NbW3S7Te (P3m1) by rVV10 -> density of states within about 0.4 eV of the Fermi energy 0.236 states/eV per atom
Co2NiIr2Al5 (P-1) by SOGGA -> density of states within about 0.4 eV of the Fermi energy 0.432 states/eV per atom